Calculated properties

(01-12)-oriented InF3 surface, ligand transfer F* + GaCl3 → Cl* + GaFCl2, which hands Cl to a top In atom (originally bonded to 6 F), surface area of 1.17 nm² per cell by r2SCAN+rVV10 → Bader charge on the reacting F atom in the transition state -0.74 e, Bader charge on the reacting Ga atom in the transition state 1.87 e, Bader charge on the reacting Cl atom in the transition state -0.59 e